* Ni4Sn5Ge3 (P-43m), +2.4% uniaxial strain along [001]: optB86b-vdW calculated VBM–CBM gap 0.00 eV
* tetragonal Rb2AuH5 (I4mm), +3.6% equibiaxial strain in (001): QSGW calculated VBM–CBM gap 4.45 eV
* tetragonal AgH4MoNO4 (I-4): r²SCAN+D3(BJ) volume 12.6 Å³/atom
* tetragonal BiSbO4 (bismuth antimonate) (I41/a): r2SCAN meta-GGA crystallographic density Dx 8.019 g/cm3, mean nearest-neighbor separation 1.986 Å, lattice parameter along the a axis 5.334 Å, c 11.49 Å, mean interatomic distance between antimony and its 4 nearest neighbouring atoms 1.900 Å
* triclinic As2OSeS (P1): r²SCAN+D3(BJ) volume 21.6 Å³/atom
* orthorhombic In6P5Sb (C222): DFT (PBEsol) (remark: without LO-TO splitting) maximum zone-center phonon frequency (no LO-TO splitting) 320 cm⁻¹
* orthorhombic Cu2GeSe3 (Imm2), +1% biaxial strain in the (001) plane: DFT (PBEsol) (remark: without LO-TO splitting) maximum zone-center phonon frequency (no LO-TO splitting) 259 cm⁻¹
* trigonal BaMgAu2Zn2 (P-3m1): r2SCAN meta-GGA density of states within about 0.2 eV of the Fermi energy 0.501 states/eV per atom, direction-averaged Drude plasma frequency 5.282 eV, ab-plane unscreened plasma frequency 6.237 eV, direction-averaged ρλ 14.01 10⁻¹⁶ Ω m², ρλ perpendicular to the c-axis 10.51 10⁻¹⁶ Ω m²